gaseous BCl3(NMe3), name: trichloro(trimethylamine)boron
functional: B2GP-PLYP-D3(BJ)//ωB97X-D3(BJ)
remark: not checked against measurements
vertical ionization energy: 10.01 eV
IE_ad (cation made up of loosely associated fragments): 8.79 eV

HF-induced splitting of ZrF3-OZr(OH)3 (ZrO2 model cluster) at its Zr–O bond under aqueous conditions, pathway with the entering group first bound to the metal, at 1 M etchant with 3 more explicit waters
functional: r2SCAN-D4/SMD//B3LYP-D4
remark: this method missed its lab check; includes the metal's uptake of water; the metal may hold too few waters; forms with a further bridge, which can be much lower, were left out
Gibbs free energy of association of the separated reactants into the reactant complex at 25 °C: -89.1 kJ mol⁻¹
ΔG‡(TS1) vs. separated reactants (Zr–F formation + H transfer, 25 °C): -56.6 kJ mol⁻¹
relative free energy of the pre-cleavage intermediate carrying a new non-aqua ligand on the metal (25 °C, sum of isolated reactants set to zero): -138.0 kJ mol⁻¹
Gibbs energy at 25 °C of the second transition state, where the zirconium–oxygen bond breaks, referenced to infinitely separated reactants: -86.6 kJ mol⁻¹
relative free energy of the product complex (PC) at 25 °C, with the sum of the isolated reactants set to zero: -95.6 kJ mol⁻¹

Si3Ge (P-4m2) with C on 6.25% of the Ge sites (7.5×10²⁰ cm⁻³), ordered alloy, periodic array of neutral dopants, at the undoped r2SCAN lattice, no spin-orbit coupling
functional: r2SCAN
remark: not checked against measurements
energy of the conduction valley at 0.33 of the way from Γ to Z relative to the band edge (undoped host): 0.189 eV
change on doping in the energy of the conduction valley at 0.33 of the way from Γ to Z relative to the band edge: -0.034 eV

OH-terminated α-Al2O3(0001) with a bridging-OH coverage of 15.3 per nm², reaction O-H* + O-TiCl3* → (O)2TiCl2* + HCl (later ligand exchange; following O-H* + TiCl4 → O-TiCl3* + HCl; the grafted Ti is bonded to one O and two OH of the surface), A = 1.37 nm² per surface cell
functional: transition-state theory on RPBE//r2SCAN+rVV10
remark: r2SCAN+rVV10 missed its lab check on barriers; the products lie above the transition state
log10 of the rate constant in s⁻¹ at 100 °C: 1.9
log10 of the rate constant in s⁻¹ at 200 °C: 4.2
log10 of the rate constant in s⁻¹ at 300 °C: 5.8
log10 of the rate constant in s⁻¹ at 400 °C: 6.8

RP-structured Sr4Ti3O10, (001) film at -3% biaxial strain, space group Cmce
functional: r2SCAN+rVV10
remark: not checked against measurements; the Ruddlesden-Popper cell can't hold tilts that may lower it
mean strontium–ligand distance: 2.651 angstrom
minimum Sr bond distance d_min: 2.511 angstrom
effective co-ordination number of strontium: 9.7
maximum Sr displacement from the ideal position: 0.06 angstrom
mean titanium–ligand distance: 1.930 angstrom
minimum Ti bond distance d_min: 1.901 angstrom

Si(111) surface with each topmost Si atom bonded to one Cl atom, etch step (*Si)3SiCl + HF(g) → (*Si)3SiF + HCl(g) (HF replacing Cl), simulation cell of 1.15 nm²
functional: transition-state theory on rev-vdW-DF2//r2SCAN+rVV10
remark: r2SCAN+rVV10 missed its lab check on barriers; a higher saddle may lie on the way
log₁₀[r(1 Torr, 25 °C)/s⁻¹] for reaction from the gas phase (r per free site): -16.2
log₁₀[r(1 Torr, 250 °C)/s⁻¹] for reaction from the gas phase (r per free site): -8.1
log₁₀[r(1 Torr, 600 °C)/s⁻¹] for reaction from the gas phase (r per free site): -3.6
log10 of the rate constant in s⁻¹ for reaction from the adsorbed state at 25 °C: -9.7

aqueous cleavage of the Si-O bond of Si(OH)3-OH by H2O2 (keeping its O-O bond), 3 added explicit waters, c(etchant) = 1 mol/L, along the associative path
functional: r2SCAN-D4/SMD//B3LYP-D4
remark: this method missed its lab check
maximum Gibbs energy rise from the reactants or any minimum to a later transition state at 25 °C: 61.3 kJ mol⁻¹
log10(k_Eyring/s⁻¹) per bond at 25 °C with 1 mol/L etchant: 2.1

reaction cyclo[CH(SiH)CHCHCHCH]* → cyclo[CH(Si)CHCHCHCH]* + H* on Si-terminated TaSi2(10-12)
functional: harmonic transition-state theory on rev-vdW-DF2
remark: this method missed its lab check on barriers
log10 of the forward rate constant in s⁻¹ at 200 °C: 13.0
log10 of the forward rate constant in s⁻¹ at 300 °C: 13.0
log10 of the forward rate constant in s⁻¹ at 400 °C: 13.1
log10 of the reverse rate constant in s⁻¹ at 300 °C, per site at unit coverages: 11.0

CsCl-type NiAl(110) with 3.4 F/nm² at its interface with another CsCl-type NiAl(110), written bottom/top, parallel close-packed rows
functional: r2SCAN
remark: an idealized interface
net Bader charge per unit area of the F: -3.6 e/nm²

splitting of SiICH3* into CH3* and SiI* on the tetragonal WSi2(112) surface with silicon as the outermost layer
functional: rev-vdW-DF2
remark: not checked against measurements
ΔE of reaction with adsorbates at infinite separation: -0.18 eV

Mn at the coherent interface of Rh(111) with Ru(0001), one solute atom per 0.75 nm², matched at 1:1 surface cells, rotated by 0°, Ru strained by -0.6% and -0.6%
functional: r2SCAN
remark: not checked against measurements; an idealized interface, with no sites tried inside the Ru
solute binding energy at the most stable site relative to a substitutional site in bulk Rh, negative if bound: 0.02 eV

YOsB2 [Pnma], r2SCAN structure, axes b < a < c
functional: LAK
⟨vF⟩: 2.42 ×10⁵ m/s

pristine MgO (100) facet, surface Mg atom (bonded to 5 O, and to O of the adsorbate; 0.1 Å above the adsorbate-free surface's top heavy atom; one of 2 alike) beside reacted acetic acid (split into C2H3O2 (on Mg) and H (on O)), adsorbate coverage of 0.71 per nm²
functional: r2SCAN on r2SCAN+rVV10 geometries
remark: other products may be lower
ground-state Bader charge of Mg: 1.69 e
Bader charge on core-ionised Mg, counting the hole's positive charge: 2.29 e
spread of the Mg 2p3/2 initial-state shifts across like atoms (highest minus lowest): 0.11 eV

gas-phase dissociative electron attachment e⁻ + MgCp(NCO) → MgCp + NCO⁻
functional: ωB97M-V//ωB97X-D3(BJ)
remark: not checked against measurements
thermochemical onset at 0 K: 1.44 eV

bare Ir(111), O atom (in C4MoO4; bonded to C; O-C 1.17 Å; one of 2 alike) of reacted Mo(CO)6 (split into C4MoO4 (on Ir) and 2 × CO (on Ir)), coverage 0.98 per nm²
functional: r2SCAN ΔSCF on r2SCAN+rVV10 geometries
remark: its lab check passed, but had no case like this; other products may be lower
O 1s core-level binding energy relative to EF (calibrated against one experimental peak): 530.86 eV

CH adlayer on the Si-terminated IrSi(011) surface (axes b < a < c), in-plane cell area 1.57 nm²
functional: rev-vdW-DF2
work function at an adsorbate density of 0.6 nm⁻²: 4.88 eV
average net Bader charge on each adsorbate at 0.6 nm^-2: -0.93 e